HSE06 predicts that a Pd-for-Cu substitution in tetragonal Au2CuIn2Sn (P-4m2, No. 115) (1 in 4) has a near-Fermi-level density of states (DOS, window half-width ≈ 0.4 eV) of 0.324 states/eV per atom.
PET-MAD-S 1.6 (machine-learned potential) gives tetragonal LaPtInGa2 (P4/nmm, No. 129) (remark: without LO-TO splitting) a highest phonon wavenumber at q = 0 (without LO–TO splitting) of 215 1/cm.
LAK predicts that Al substituting for In in SrPt4In (F-43m) (1 in 4) has a near-Fermi-level density of states (DOS, window half-width ≈ 0.4 eV) of 0.416 states/eV per atom.
HSE06 predicts that Y2GaSi2 (P4/mbm) has a near-Fermi-level density of states (DOS, window half-width ≈ 0.4 eV) of 0.295 states/eV per atom.
MACE-MPA-0 (machine-learned potential) gives a neutral Ti-on-Si antisite (7-fold site) in monoclinic TiCoNi2Si2 (P21/m, No. 11) (24-atom cell, from the pure elements) an energy of formation of 1.3 eV.
BEEF-vdW predicts that tetragonal Ti2NbGe2 (P4/mbm, No. 127) has an atomic volume of 16 Å^3/atom.
r2SCAN-L predicts that trigonal Ca2CdO3(10-10) surface (P-3m1, No. 164) (11.7 Å film) has an ionization potential of 3.3 eV.
PBEsol gives hexagonal BaMgGa4 (P6/mmm, No. 191) an atomic volume of 23 Å^3/atom.
SevenNet-l3i5 (machine-learned potential) gives a neutral Sn-site vacancy in tetragonal Cu2ZnSnS4 (copper zinc tin sulphide) (P-42c, No. 112) (32-atom cell, from the pure elements) an energy of formation of 3.3 eV.
HISS predicts that the (110) surface of La6CN2 (P-1) (9.3 Å film) (remark: doubtful: it includes the strain energy of another functional's geometry) has a surface formation energy of 0.8 J/m2.
PBEsol gives triclinic Mg2CdHg5Se2Te6 (P1, No. 1) (remark: doubtful: it relaxed to a cell whose proportions differ from the given one's by over 8%) an alloy formation enthalpy from the Cm parent compounds MgCd3SeTe3 and MgHg3SeTe3 of -0.888 meV/atom.
r2SCAN+D3(BJ) predicts that ZrPtS2Se2 (P-3m1) has a calculated largest energy gap near the Fermi level of 0.417 eV and a calculated E_gap (HOMO-LUMO) of 0.417 eV.
LDA+U predicts that orthorhombic CdNiF4(100) surface (Cmmm, No. 65) (10.4 Å film) has a surface formation energy of 0.9 J/m2.
PBEsol gives a neutral Ca vacancy in Ca2MgZn3 (P63/mmc) (36-atom cell, from the pure elements) an energy of formation of 1.4 eV.
PET-MAD-S 1.6 (machine-learned potential) predicts that TaNb3Au2 (Imma) has an atomic volume of 18 Å^3/atom.
GAM gives a Cr-for-Mn substitution in pyrochlore Sc2Mn2O7 (1 in 8) a net magnetic moment of the simulation cell (spin only) of 23 μB and a largest local spin magnetic moment μ_spin of 3.058 μB.
r2SCAN gives beta-tricalcium dinitride(10-10) surface (7.1 Å film) an E_vac − E_CBM of 1.9 eV.
r2SCAN predicts that PdCuZn2 (Fm-3m) has a near-Fermi-level density of states (DOS, window half-width ≈ 0.4 eV) of 0.299 states/eV per atom.
r2SCAN gives a Zr-for-Nb substitution (site 3 of 5) in tetragonal Nb14VSn (P4/mmm, No. 123) (1 in 28) a near-Fermi-level density of states (DOS, window half-width ≈ 0.4 eV) of 1.124 states/eV per atom.
TM gives Ag2FeSnSe2S2 (Pc) (remark: not the ground state) a magnetic moment per atom of 0.5 Bohr magnetons per atom.
HSE06 predicts that Al substituting for Mg (site 3 of 3) in Mg5In (C2/m) (1 in 45) has an energy of substitution of 0.2 eV.
PBEsol predicts that a P-for-Se substitution (site 4 of 4) in a sheet of ZrSn2S2Se4 (1 in 12) (remark: doubtful) has a workfunction of 6.0 eV.
HSE06 gives a neutral Ru-site vacancy in tetragonal V2Ru (I4/mmm, No. 139) (27-atom cell, Ru-rich) (remark: doubtful: it includes the strain energy of another functional's geometry) an energy of formation of 3.8 eV.
r2SCAN+D3(BJ)-ATM predicts that tetragonal ZrNbGa(100) surface (P4/nmm, No. 129) (7.6 Å film) has a workfunction of 3.7 eV.
r2SCAN+rVV10 gives K2PbMo2O8 (R-3m) an orientationally averaged effective hole mass (harmonic average) of 1.045 m_0.
PBEsol+D3(BJ) predicts that orthorhombic Al2PAs(100) surface (Pmn21, No. 31) (7.9 Å film) has an E_vac − E_CBM of 3.8 eV.
DD-RSH-CAM predicts that a Se-for-O substitution (site 1 of 2) in 6H-barium metatitanate (1 in 18) has a calculated largest energy gap near the Fermi level of 2.324 eV and a calculated E_gap (HOMO-LUMO) of 2.324 eV. Experiment gives BaTiO3 (P4mm) a band gap of 3.3 eV (n-type).
WC gives the (010) surface of BeZnS2 (Pmn21) (7.2 Å film) an ionization potential of 6.0 eV.
LDA gives a (0001) slab of Fe2Co3 (about 8 Å thick ({111} on the underlying cubic axes), with Pd for the outermost Co) a magnetic moment per atom of 1.8 Bohr magnetons per atom.
HSE06 gives cubic VNi2Al(110) surface (Fm-3m, No. 225) (8.1 Å film) (remark: doubtful: it includes the strain energy of another functional's geometry) a surface formation energy of 2.2 J/m2.
PBEsol gives a Ga-for-Hg substitution (9-fold site) in orthorhombic Ca5Hg3 (Fmmm, No. 69) (1 in 12) an energy of substitution of 0.3 eV.
r2SCAN gives orthorhombic MgCdO2(100) surface (Pmmn, No. 59) (9.4 Å film) a surface formation energy of 1.8 J/m2.